ordered In<sub>0.75</sub>Al<sub>0.25</sub>P<sub>0.75</sub>As<sub>0.25</sub> in Pmm2
functional: r²SCAN
Hill shear modulus: 36.79 GPa
Hill-averaged Young's modulus: 94.10 GPa
Poisson's ratio from the Hill-averaged bulk and shear moduli: 0.279
empirically predicted hardness H<sub>V</sub>: 5.555 GPa
v<sub>L</sub> (polycrystal): 5.169 km s⁻¹

ZnInCsF<sub>6</sub> in P312
functional: PET-MAD-S 1.6+D3(BJ) (machine-learned potential)
Hill shear modulus: 12.45 GPa
Hill-averaged Young's modulus: 33.52 GPa
C<sub>11</sub>: 67.77 GPa
C<sub>12</sub>: 40.53 GPa
C<sub>13</sub>: 22.78 GPa
C<sub>33</sub>: 39.87 GPa

Fe3Co4Pd in Pm
functional: EAM (force field)
Hill shear modulus: 64.24 GPa
Hill-averaged Young's modulus: 173.2 GPa
Poisson's ratio from the Hill-averaged bulk and shear moduli: 0.348
v<sub>L</sub> (polycrystal): 5.524 km s⁻¹
aggregate shear-wave velocity V<sub>S</sub>: 2.665 km s⁻¹
Debye temperature derived from elastic moduli: 392.9 K

C<sub>6</sub>H<sub>11</sub>NS<sub>5</sub> in P1
functional: rVV10
Hill shear modulus: 5.54 GPa
Hill-averaged Young's modulus: 14.56 GPa
Poisson's ratio from the Hill-averaged bulk and shear moduli: 0.315

CdBaNaSb in P-43m
functional: GGA-PBEsol
Hill shear modulus: 6.76 GPa
Hill-averaged Young's modulus: 18.55 GPa
maximum zone-centre phonon frequency ω<sub>max</sub> of the modelled cell: 140.8 1/cm
energy per atom referenced to the F-43m atomic arrangement: 94.10 meV per atom
Poisson's ratio from the Hill-averaged bulk and shear moduli: 0.372
v<sub>L</sub> (polycrystal): 2.533 km s⁻¹

Au6Ni5 in Immm
functional: MACE-MPA-0 (machine-learned potential)
Hill shear modulus: 25.55 GPa
Hill-averaged Young's modulus: 72.13 GPa
Poisson's ratio from the Hill-averaged bulk and shear moduli: 0.412
v<sub>L</sub> (polycrystal): 3.414 km s⁻¹
aggregate shear-wave velocity V<sub>S</sub>: 1.323 km s⁻¹
Debye temperature derived from elastic moduli: 180.1 K

WNbZr<sub>10</sub> in P-1
functional: PET-OMat-S (machine-learned potential)
Hill shear modulus: 19.93 GPa
Hill-averaged Young's modulus: 55.44 GPa
Poisson's ratio from the Hill-averaged bulk and shear moduli: 0.391
v<sub>L</sub> (polycrystal): 3.864 km s⁻¹
aggregate shear-wave velocity V<sub>S</sub>: 1.637 km s⁻¹
Debye temperature derived from elastic moduli: 196.3 K

CaSn2Se3 in P-3m1
functional: GGA-PBEsol
Hill shear modulus: 30.49 GPa
Hill-averaged Young's modulus: 77.09 GPa
C<sub>11</sub>: 91.45 GPa
C<sub>12</sub>: 28.30 GPa
C<sub>13</sub>: 42.21 GPa

Si13C in I-4m2
functional: PET-OMat-S (machine-learned potential)
Hill shear modulus: 63.72 GPa
Hill-averaged Young's modulus: 156.1 GPa
C<sub>11</sub>: 180.8 GPa
C<sub>12</sub>: 39.78 GPa
C<sub>13</sub>: 62.25 GPa
C<sub>33</sub>: 161.4 GPa

TiMo4In in F-43m, on the lattice of TiFe4In
functional: PET-OMat-S (machine-learned potential)
Hill shear modulus: 121.4 GPa
Hill-averaged Young's modulus: 335.1 GPa
C<sub>11</sub>: 609.2 GPa
C<sub>12</sub>: 396.7 GPa
C<sub>44</sub>: 132.7 GPa
Poisson's ratio from the Hill-averaged bulk and shear moduli: 0.381

monoclinic RbCN in Cc, at 0.5 GPa
functional: GGA-PBEsol
Hill shear modulus: 4.51 GPa
Hill-averaged Young's modulus: 12.40 GPa
Poisson's ratio from the Hill-averaged bulk and shear moduli: 0.374
v<sub>L</sub> (polycrystal): 3.012 km s⁻¹
aggregate shear-wave velocity V<sub>S</sub>: 1.350 km s⁻¹

SbInF<sub>6</sub> in R-3
functional: PET-MAD-S 1.6 (machine-learned potential)
Hill shear modulus: 16.46 GPa
Hill-averaged Young's modulus: 35.94 GPa
C<sub>11</sub>: 30.34 GPa
C<sub>12</sub>: -7.11 GPa
C<sub>13</sub>: 16.79 GPa
C<sub>33</sub>: 53.59 GPa

ordered Sr<sub>0.5</sub>Ca<sub>0.5</sub>Bi<sub>2</sub>O<sub>4</sub> in Cm
functional: MACE-MPA-0+D3(BJ) (machine-learned potential)
Hill shear modulus: 19.41 GPa
Hill-averaged Young's modulus: 48.78 GPa
Poisson's ratio from the Hill-averaged bulk and shear moduli: 0.257

HgBe2Te3 in Imm2
functional: PET-OMAD-S (machine-learned potential)
Hill shear modulus: 25.46 GPa
Hill-averaged Young's modulus: 65.59 GPa
Poisson's ratio from the Hill-averaged bulk and shear moduli: 0.288
v<sub>L</sub> (polycrystal): 3.622 km s⁻¹
aggregate shear-wave velocity V<sub>S</sub>: 1.975 km s⁻¹
Debye temperature derived from elastic moduli: 222.8 K

RbKZrCl6 in I-4
functional: GGA-PBEsol
Hill shear modulus: 4.20 GPa
Hill-averaged Young's modulus: 11.15 GPa
C<sub>11</sub>: 19.02 GPa
C<sub>12</sub>: 5.29 GPa
C<sub>13</sub>: 7.84 GPa

ZnPt<sub>6</sub>Mn in P4/mmm
functional: SevenNet-0 (machine-learned potential)
Hill shear modulus: 41.53 GPa
Hill-averaged Young's modulus: 117.0 GPa
C<sub>11</sub>: 250.0 GPa
C<sub>12</sub>: 199.2 GPa
C<sub>13</sub>: 194.1 GPa
C<sub>33</sub>: 246.0 GPa

Mg4Te2I3Br in Cm
functional: PET-OMat-S+D3(BJ) (machine-learned potential)
Hill shear modulus: 14.77 GPa
Hill-averaged Young's modulus: 36.66 GPa
Poisson's ratio from the Hill-averaged bulk and shear moduli: 0.241

TaMoCo5Ni in P4/mmm
functional: PET-OMat-S (machine-learned potential)
Hill shear modulus: 120.4 GPa
Hill-averaged Young's modulus: 307.0 GPa
C<sub>11</sub>: 337.3 GPa
C<sub>12</sub>: 167.3 GPa
C<sub>13</sub>: 173.1 GPa
C<sub>33</sub>: 341.7 GPa

Co<sub>4</sub>FeCr<sub>3</sub> in I4/mmm
functional: MEAM (force field)
Hill shear modulus: 49.42 GPa
Hill-averaged Young's modulus: 137.1 GPa
Poisson's ratio from the Hill-averaged bulk and shear moduli: 0.387
v<sub>L</sub> (polycrystal): 5.719 km s⁻¹
aggregate shear-wave velocity V<sub>S</sub>: 2.456 km s⁻¹
Debye temperature derived from elastic moduli: 367.8 K

GaMnSi in Pnma
functional: GGA-PBEsol
Hill shear modulus: 133.6 GPa
Hill-averaged Young's modulus: 323.6 GPa
Poisson's ratio from the Hill-averaged bulk and shear moduli: 0.211
v<sub>L</sub> (polycrystal): 7.200 km s⁻¹
aggregate shear-wave velocity V<sub>S</sub>: 4.357 km s⁻¹

Ag<sub>2</sub>AuPt in R-3m
functional: PET-MAD-S 1.6 (machine-learned potential)
Hill shear modulus: 36.28 GPa
Hill-averaged Young's modulus: 99.82 GPa
C<sub>11</sub>: 219.7 GPa
C<sub>12</sub>: 112.2 GPa
C<sub>13</sub>: 89.57 GPa
C<sub>33</sub>: 190.1 GPa

Al<sub>6</sub>MnLa in P4/mmm
functional: HSE
remark: doubtful
Hill shear modulus: 39.86 GPa
Hill-averaged Young's modulus: 100.8 GPa
C<sub>11</sub>: 131.4 GPa
C<sub>12</sub>: 27.01 GPa
C<sub>13</sub>: 54.17 GPa
C<sub>33</sub>: 107.5 GPa

In5AuSb6 in C222
functional: PET-MAD-S 1.6 (machine-learned potential)
Hill shear modulus: 14.14 GPa
Hill-averaged Young's modulus: 38.56 GPa
Poisson's ratio from the Hill-averaged bulk and shear moduli: 0.363
v<sub>L</sub> (polycrystal): 3.276 km s⁻¹
aggregate shear-wave velocity V<sub>S</sub>: 1.517 km s⁻¹
Debye temperature derived from elastic moduli: 157.3 K

AsAt<sub>3</sub> in R-3
functional: vdW-DF2
Hill shear modulus: 4.95 GPa
Hill-averaged Young's modulus: 12.35 GPa
C<sub>11</sub>: 18.91 GPa
C<sub>12</sub>: 5.64 GPa
C<sub>13</sub>: 4.29 GPa

C4H7BrClNS2 in Cc
functional: PET-MAD-S 1.6 (machine-learned potential)
Hill shear modulus: 2.60 GPa
Hill-averaged Young's modulus: 6.96 GPa
Poisson's ratio from the Hill-averaged bulk and shear moduli: 0.338
v<sub>L</sub> (polycrystal): 2.384 km s⁻¹
aggregate shear-wave velocity V<sub>S</sub>: 1.179 km s⁻¹
Debye temperature derived from elastic moduli: 164.3 K

Ga<sub>2</sub>ZnNa in Cmcm
functional: MACE-MPA-0 (machine-learned potential)
Hill shear modulus: 19.77 GPa
Hill-averaged Young's modulus: 50.33 GPa
Poisson's ratio from the Hill-averaged bulk and shear moduli: 0.273
v<sub>L</sub> (polycrystal): 3.612 km s⁻¹
aggregate shear-wave velocity V<sub>S</sub>: 2.018 km s⁻¹
Debye temperature derived from elastic moduli: 248.6 K

Sn<sub>2</sub>TiMnGd in I-4m2
functional: MACE-MPA-0 (machine-learned potential)
remark: not the ground state
Hill shear modulus: 28.14 GPa
Hill-averaged Young's modulus: 74.46 GPa
C<sub>11</sub>: 82.16 GPa
C<sub>12</sub>: 64.61 GPa
C<sub>13</sub>: 51.51 GPa
C<sub>33</sub>: 141.2 GPa

Co<sub>2</sub>MnTi in P4/mmm
functional: MACE-MPA-0 (machine-learned potential)
Hill shear modulus: 71.08 GPa
Hill-averaged Young's modulus: 188.3 GPa
C<sub>11</sub>: 282.4 GPa
C<sub>12</sub>: 86.05 GPa
C<sub>13</sub>: 161.8 GPa
C<sub>33</sub>: 232.0 GPa

PbO in P6<sub>3</sub>mc
functional: rev-vdW-DF2
Hill shear modulus: 4.87 GPa
Hill-averaged Young's modulus: 13.80 GPa
C<sub>11</sub>: 53.36 GPa
C<sub>12</sub>: 50.88 GPa
C<sub>13</sub>: 13.02 GPa

Ru4CuAl5 in P4/mmm
functional: MACE-MPA-0 (machine-learned potential)
Hill shear modulus: 104.8 GPa
Hill-averaged Young's modulus: 260.9 GPa
C<sub>11</sub>: 315.5 GPa
C<sub>12</sub>: 99.77 GPa
C<sub>13</sub>: 101.9 GPa
C<sub>33</sub>: 298.5 GPa

ordered Cs<sub>1.5</sub>K<sub>0.5</sub>AgAs in Pm, on the lattice of Cs3KAg2P2
functional: PET-MAD-S 1.6+D3(BJ) (machine-learned potential)
Hill shear modulus: 11.99 GPa
Hill-averaged Young's modulus: 31.27 GPa
Poisson's ratio from the Hill-averaged bulk and shear moduli: 0.304
v<sub>L</sub> (polycrystal): 2.870 km s⁻¹
aggregate shear-wave velocity V<sub>S</sub>: 1.524 km s⁻¹
Debye temperature derived from elastic moduli: 159.2 K

ordered GeS<sub>0.25</sub>Se<sub>0.75</sub> in P4/mmm
functional: GGA-PBEsol
Hill shear modulus: 49.88 GPa
Hill-averaged Young's modulus: 120.3 GPa
C<sub>11</sub>: 131.8 GPa
C<sub>12</sub>: 65.07 GPa
C<sub>13</sub>: 7.23 GPa
C<sub>33</sub>: 190.1 GPa